Simulation summary

With r2SCAN, we obtain for the Mn interstitial in aluminum nitride AlN (q = +1) a Mn–Al distance (4th to 6th nearest Al atoms) of 2.50 Å and a k_stretch(Mn–Al) for the 4th–6th nearest Al of 2.7 eV/Å².